Task: estimate the HSE06-D3(BJ)//r2SCAN+rVV10 result for the reaction O-Sn(OMe)3* + NH3 → O-Sn(NH2)(OMe)2* + MeOH (co-reactant's ligand exchange; following O-H* + Sn(OMe)4 → O-Sn(OMe)3* + MeOH; the grafted Sn is bonded to one O and one OH of the surface) on hydroxylated α-cristobalite SiO₂(101) (single silanols, 4.9 OH/nm²) (simulation box cross-sectional area: 1.63 nm2) (remark: not checked against measurements).
Answer: reactant adsorption energy (negative if bound) -1.08 eV, reaction energy from separated reactants to separated products 0.29 eV, energy of reaction ΔE_r at the most favourable site studied (reactants and products both separated) 0.03 eV, net energy change for adsorption plus surface reaction, starting from separated reactants and excluding product desorption -0.54 eV and desorption energy of the gas-phase product 0.83 eV

Q: What does rev-vdW-DF2//r2SCAN+rVV10 give for the reaction Si2Cl6(g) + H* → SiCl3* + SiHCl3(g) (exchange with a surface group; the two bonds swap partners) at a surface Ge atom on H-covered Ge(111) (1.25 nm² cell) (remark: not checked against measurements)?
A: The adsorption energy before reaction (negative if bound) is -0.32 eV, the reaction energy from separated reactants to separated products is -0.59 eV, the E_rxn with the gaseous product still adsorbed, relative to the separated reactants is -0.88 eV and the desorption energy of the gaseous product is 0.29 eV.

Task: estimate the RPBE//r2SCAN+rVV10 result for the etch step (*Si)3Si(CH3) + HCl(g) → (*Si)3SiCl + CH4(g) (HCl replacing CH3) on CH₃-functionalized silicon (111) with a single Si-CH₃ bond at each outermost atom (simulation box with 1.15 nm² in-plane area) (remark: not checked against measurements).
Answer: reactant adsorption energy (negative if bound) 0.03 eV, reaction energy from separated reactants to separated products -1.31 eV, energy of reaction from infinitely separated reactants to surface-bound products prior to desorption -1.26 eV and desorption energy of the gas-phase product -0.05 eV

Task: estimate the HSE06-D3(BJ)//r2SCAN+rVV10 result for the reaction O-Ta(NtBu)(NEt2)2* + H2O → O-Ta(NtBu)(NEt2)(OH)* + HNEt2 (co-reactant's ligand exchange; following O-H* + Ta(NtBu)(NEt2)3 → O-Ta(NtBu)(NEt2)2* + HNEt2; the grafted Ta is bonded to two O of the surface) on hydroxylated m-HfO₂(-111) (2.3 terminal OH nm⁻², 2.3 bridging OH nm⁻²) (slab model with a 1.31 nm² lateral cell) (remark: not checked against measurements).
Answer: adsorption energy before reaction (negative if bound) -1.17 eV, reaction energy from separated reactants to separated products -0.72 eV, energy of reaction from isolated reactants to isolated products, at the best site identified -0.91 eV, E_rxn with the gaseous product still adsorbed, relative to the separated reactants -1.02 eV and desorption energy of the gaseous product 0.30 eV

Task: estimate the r2SCAN+rVV10 result for the reaction NH2* + H2O2 → OOH* + NH3 (surface group's replacement) on amorphous Si3N4 with 4.3 NH2 and 4.3 NH per nm² (simulation box cross-sectional area: 1.16 nm2) (remark: not checked against measurements; one patch of a glass that a learned potential made).
Answer: reactant adsorption energy (negative if bound) -1.07 eV and energy of reaction ΔE_r at the most favourable site studied (reactants and products both separated) -0.77 eV

Task: estimate the HSE06-D3(BJ)//r2SCAN+rVV10 result for the etch step *Zn + *OH + HF(g) → *Zn-F + H2O(g) (HF turning OH into H2O, with its F going to Zn) on amorphous InGaZnO₄ with an OH coverage of 6.9 nm⁻² (periodic surface cell, 1.16 nm² in area) (remark: not checked against measurements; one patch of a glass that a learned potential made; the surface is metastable, as it has a lower form).
Answer: adsorption energy before reaction (negative if bound) -0.94 eV, reaction energy from the separated reactants to the separated products 0.25 eV, energy of reaction at the most favorable site found, from isolated reactants to desorbed products -0.28 eV and energy change from the separated reactants to the products as adsorbed, desorption not included -1.20 eV

Q: What does HSE06-D3(BJ)//r2SCAN+rVV10 give for the reaction Ta(NtBu)(NEt2)3 → Ta(NtBu)(NEt2)2* + NEt2* (dissociative adsorption) on bare α-Al2O3(0001) (1.37 nm² cell) (remark: not checked against measurements)?
A: The reactant adsorption energy (negative if bound) is -4.53 eV, the product energy relative to the isolated reactants is -3.98 eV and the reaction energy from the separated reactants to the product, at the best site found is -4.97 eV.

Task: estimate the r2SCAN+rVV10 result for the reaction O-H* + Ti(NMe2)4 → O-Ti(NMe2)3* + HNMe2 (first ligand exchange) on hydroxylated β-Ga2O3(010), with 5.8 terminal OH and 5.8 bridging OH per nm² (1.37 nm² cell) (remark: not checked against measurements).
Answer: adsorption energy before reaction (negative if bound) -1.18 eV, reaction energy from separated reactants to separated products -1.39 eV, energy of reaction from isolated reactants to isolated products, at the best site identified -1.62 eV, E_rxn with the gaseous product still adsorbed, relative to the separated reactants -1.88 eV and desorption energy of the gaseous product 0.49 eV